When Be1 Mn1 P1 (Pnma) is calculated with r2SCAN, the largest atomic moment is 3.44 μB, the magnetisation is 0.00 T, the size of the spin polarisation at Fermi level is 0.0 % and the lead of parallel spins over the best other order is -26 meV per magnetic atom.

We ran r2SCAN+U+rVV10 on Cl12 Fe3 K5 (Fmm2) and found that its density is 2.40 g/cm³ and its energy above competing phases is 32 meV/atom.

We ran r2SCAN+U on Cs1 Mn1 O4 V1 (I$\bar{4}$) and found that its computed band gap is 3.08 eV.

In the lab, RuBe2 (phase not stated) shows a band gap of 0 eV (a metal, no gap). When RuBe2 (Amm2) (no spin) is calculated with r2SCAN, the computed band gap is 0.00 eV.

When Br2 Nb1 Se2 (C2/m) is calculated with vdW-DF-cx, the computed band gap is 0.59 eV.

When F6 La1 Tl1 (C2/m) is calculated with r2SCAN, the formation energy is -3.23 eV per atom.

We ran r2SCAN+U on Fe2 Ni6 O9 (P$\bar{3}$1m) and found that its computed least direct gap is 2.29 eV.

When phosphorus oxynitride (Cc) is calculated with r2SCAN, the density is 2.87 g/cm³, the energy above competing phases is 29 meV/atom and the cohesive energy is 4.93 eV/atom.